Formula  System  Theory  Remark  Result
a-In–Ga–Zn–O with cation ratio In:Ga:Zn = 2:1:1  In atom (neighbours O at 2.08, 2.12, 2.12, 2.18 and 2.26 Å; nearest metal In at 3.17 Å; 6.64 Å from the defect) at an O vacancy holding one H (charge 0; as H on metal; the missing O was bonded to 3 In and 1 Ga; nearest metals In at 1.8 Å, In at 2.4 Å, Ga at 2.5 Å, In at 3.5 Å and In at 3.6 Å)  LAK on r2SCAN geometries  a learned potential made the glass; this form is never the stable one in HSE06  local s spin magnetization inside the PAW sphere 0.004 electrons; p-electron spin moment of the atom within its PAW sphere 0.002 electrons; local d spin magnetization in the PAW sphere 0.001 electrons
In-Ga-O in the amorphous phase (In:Ga at. ratio 1:5)  In atom (neighbours O at 2.02, 2.02, 2.07 and 2.09 Å; nearest metal Ga at 3.37 Å; 5.76 Å from the defect) at interstitial H (charge 0; as a hydroxyl; nearest metals Ga at 2.1 Å, Ga at 2.4 Å, In at 2.7 Å, Ga at 2.7 Å and Ga at 3.3 Å)  DFT-r2SCAN  a learned potential made the glass; this form is never the stable one in HSE06  local s spin magnetization inside the PAW sphere 0.002 electrons; p-electron spin moment of the atom within its PAW sphere 0.000 electrons; local d spin magnetization in the PAW sphere 0.000 electrons
Ga2O3 (amorphous)  O atom (neighbours Ga at 1.91 Å (which has 5 O), Ga at 1.93 Å (4 O), Ga at 1.94 Å (3 O); 2.9 Å from the defect) at an O vacancy holding one H (charge 0; as H on metal; the missing O was bonded to 3 Ga; nearest metals Ga at 1.7 Å, Ga at 2.0 Å, Ga at 2.2 Å, Ga at 3.0 Å and Ga at 3.4 Å)  LAK on r2SCAN geometries  a learned potential made the glass; this form is never the stable one in HSE06  local s spin magnetization inside the PAW sphere 0.011 electrons; p-electron spin moment of the atom within its PAW sphere 0.046 electrons
a-In–Ga–Zn–O with cation ratio In:Ga:Zn = 3:2:1  In atom (neighbours O at 2.01, 2.13, 2.19 and 2.22 Å; nearest metal Ga at 2.86 Å; 1.91 Å from the defect) with the most spin in its sphere at an O vacancy (charge +1; the missing O was bonded to 3 In and 1 Ga; nearest metals In at 1.9 Å, In at 2.3 Å, In at 2.5 Å, Ga at 2.8 Å and In at 3.8 Å)  DFT-r2SCAN  a learned potential made the glass; it may ionize in a larger cell; this form is never the stable one in HSE06  local s spin magnetization inside the PAW sphere 0.073 electrons; p-electron spin moment of the atom within its PAW sphere 0.052 electrons; local d spin magnetization in the PAW sphere 0.008 electrons
a-In–Ga–Zn–O with cation ratio In:Ga:Zn = 3:1:2  In atom (neighbours O at 2.09, 2.12, 2.19, 2.19, 2.25 and 2.29 Å; nearest metal Ga at 2.77 Å; 2.64 Å from the defect) at interstitial H (charge 0; as H on metal; nearest metals Zn at 1.7 Å, In at 2.6 Å, In at 2.7 Å, Zn at 3.0 Å and Ga at 3.0 Å)  DFT-r2SCAN  a learned potential made the glass; the structure isn't a minimum in HSE06; this form is never the stable one in HSE06  local s spin magnetization inside the PAW sphere -0.003 electrons; p-electron spin moment of the atom within its PAW sphere -0.003 electrons; local d spin magnetization in the PAW sphere 0.000 electrons
a-In–Ga–Zn–O with cation ratio In:Ga:Zn = 1:1:4  Zn atom (neighbours O at 1.99, 2.00, 2.01 and 2.04 Å; H at 1.70 Å; nearest metal Zn at 3.02 Å; 1.7 Å from the defect) at interstitial H (charge 0; as H on metal; nearest metals Zn at 1.7 Å, Zn at 1.7 Å, Zn at 3.3 Å, Ga at 3.4 Å and In at 3.5 Å)  DFT-r2SCAN  a learned potential made the glass; the structure isn't a minimum in HSE06; this form is never the stable one in HSE06  local s spin magnetization inside the PAW sphere -0.011 electrons; p-electron spin moment of the atom within its PAW sphere -0.004 electrons; local d spin magnetization in the PAW sphere 0.087 electrons
amorphous InGaZnO4  O atom (neighbours Ga at 1.86 Å (which has 3 O), In at 2.18 Å (5 O), In at 2.19 Å (5 O); 3.08 Å from the defect) at an O vacancy (charge +1; the missing O was bonded to 1 In, 1 Ga and 1 Zn; nearest metals Ga at 1.7 Å, Zn at 2.1 Å, In at 2.4 Å, Zn at 3.0 Å and Ga at 3.5 Å)  LAK on r2SCAN geometries  a learned potential made the glass; this form is never the stable one in HSE06  local s spin magnetization inside the PAW sphere 0.006 electrons; p-electron spin moment of the atom within its PAW sphere 0.058 electrons
a-In–Ga–Zn–O with cation ratio In:Ga:Zn = 1:1:2  In atom (neighbours O at 2.09, 2.11, 2.16, 2.20 and 2.21 Å; nearest metal In at 3.03 Å; 6.34 Å from the defect) at an O vacancy holding one H (charge 0; as H on metal; the missing O was bonded to 2 Ga and 1 Zn; nearest metals In at 1.9 Å, Zn at 2.2 Å, Ga at 2.7 Å, In at 3.0 Å and Ga at 3.1 Å)  HSE06 on r2SCAN geometries  a learned potential made the glass; it may ionize in a larger cell; this form is never the stable one in HSE06  local s spin magnetization inside the PAW sphere 0.001 electrons; p-electron spin moment of the atom within its PAW sphere 0.000 electrons; local d spin magnetization in the PAW sphere 0.000 electrons
amorphous Ga-Zn oxide (Ga:Zn = 1:5)  O atom (neighbours Zn at 1.91 Å (which has 3 O), Zn at 1.93 Å (3 O), Zn at 2.01 Å (3 O), Zn at 2.03 Å (4 O); 2.99 Å from the defect) at an O vacancy (charge +1; the missing O was bonded to 5 Zn; nearest metals Zn at 2.2 Å, Zn at 2.2 Å, Zn at 2.3 Å, Zn at 2.4 Å and Zn at 2.7 Å)  LAK on r2SCAN geometries  a learned potential made the glass; it may ionize in a larger cell; this form is never the stable one in HSE06  local s spin magnetization inside the PAW sphere 0.009 electrons; p-electron spin moment of the atom within its PAW sphere 0.042 electrons
amorphous In-Ga-Zn oxide (In:Ga:Zn = 4:1:1)  H atom (neighbours Zn at 1.74 Å (which has 4 O), In at 2.08 Å (5 O), In at 2.09 Å (5 O); nearest O at 2.58 and 2.72 Å) at an O vacancy holding one H (charge 0; as H on metal; the missing O was bonded to 3 In and 1 Zn; nearest metals Zn at 1.6 Å, In at 2.1 Å, In at 2.2 Å, In at 3.6 Å and In at 3.6 Å)  DFT-r2SCAN  a learned potential made the glass; this form is never the stable one in HSE06  local s spin magnetization inside the PAW sphere 0.002 electrons
amorphous In-Ga-Zn oxide (In:Ga:Zn = 2:1:2)  Zn atom (neighbours O at 1.89, 2.00, 2.00 and 2.04 Å; H at 1.95 Å; nearest metal Zn at 2.96 Å; 1.95 Å from the defect) at interstitial H (charge 0; as H on metal; nearest metals Zn at 1.7 Å, Zn at 2.0 Å, In at 3.1 Å, Ga at 3.1 Å and Zn at 3.3 Å)  DFT-r2SCAN  a learned potential made the glass; the structure isn't a minimum in HSE06; this form is never the stable one in HSE06  local s spin magnetization inside the PAW sphere -0.007 electrons; p-electron spin moment of the atom within its PAW sphere -0.003 electrons; local d spin magnetization in the PAW sphere 0.042 electrons
a-In–Ga–Zn–O with cation ratio In:Ga:Zn = 1:3:6  O atom (neighbours Zn at 1.94 Å (which has 4 O), Zn at 2.00 Å (4 O), Zn at 2.02 Å (4 O), Zn at 2.15 Å (5 O); 2.38 Å from the defect) with the most spin in its sphere at interstitial H (charge 0; as H on metal; nearest metals Zn at 1.7 Å, Zn at 1.7 Å, Zn at 2.6 Å, Zn at 3.3 Å and Ga at 3.4 Å)  DFT-r2SCAN  a learned potential made the glass; the structure isn't a minimum in HSE06; this form is never the stable one in HSE06  local s spin magnetization inside the PAW sphere 0.006 electrons; p-electron spin moment of the atom within its PAW sphere 0.252 electrons
Ga-Zn-O in the amorphous phase (Ga:Zn at. ratio 5:1)  H atom (no metal; nearest O at 2.75 and 2.83 Å; H at 0.746 Å) at an O vacancy holding two H (charge +1; as H2; the missing O was bonded to 3 Ga; nearest metals Ga at 1.7 Å, Ga at 2.6 Å, Ga at 2.8 Å, Ga at 2.9 Å and Ga at 3.4 Å)  DFT-r2SCAN  a learned potential made the glass; this form is never the stable one in HSE06  local s spin magnetization inside the PAW sphere 0.001 electrons
a-In–Ga–Zn–O with cation ratio In:Ga:Zn = 2:3:1  O atom (neighbours Ga at 1.82 Å (which has 3 O), In at 2.10 Å (6 O), In at 2.28 Å (5 O); 3.13 Å from the defect) at an O vacancy (charge +1; the missing O was bonded to 2 In and 1 Ga; nearest metals Ga at 1.6 Å, In at 2.5 Å, In at 2.6 Å, Zn at 2.9 Å and Ga at 2.9 Å)  HSE06 on r2SCAN geometries  a learned potential made the glass; this form is never the stable one in HSE06  local s spin magnetization inside the PAW sphere 0.007 electrons; p-electron spin moment of the atom within its PAW sphere 0.064 electrons
a-In–Ga–Zn–O with cation ratio In:Ga:Zn = 5:1:6  Zn atom (neighbours O at 1.95, 1.97, 1.97 and 2.06 Å; H at 1.91 Å; nearest metal Zn at 2.89 Å; 1.91 Å from the defect) at interstitial H (charge 0; as H on metal; nearest metals Zn at 1.8 Å, Zn at 1.9 Å, In at 2.1 Å, Zn at 2.1 Å and In at 3.2 Å)  DFT-r2SCAN  a learned potential made the glass; the structure isn't a minimum in HSE06; this form is never the stable one in HSE06  local s spin magnetization inside the PAW sphere -0.005 electrons; p-electron spin moment of the atom within its PAW sphere -0.005 electrons; local d spin magnetization in the PAW sphere 0.033 electrons
amorphous Ga-Zn oxide (Ga:Zn = 1:1)  Ga atom (neighbours O at 1.80, 1.82 and 1.83 Å; nearest metal Ga at 3.06 Å; 1.78 Å from the defect) at an O vacancy (charge +1; the missing O was bonded to 3 Ga; nearest metals Ga at 1.8 Å, Ga at 2.0 Å, Ga at 2.1 Å, Zn at 3.3 Å and Zn at 3.6 Å)  LAK on r2SCAN geometries  a learned potential made the glass; this form is never the stable one in HSE06  local s spin magnetization inside the PAW sphere 0.009 electrons; p-electron spin moment of the atom within its PAW sphere 0.023 electrons; local d spin magnetization in the PAW sphere 0.013 electrons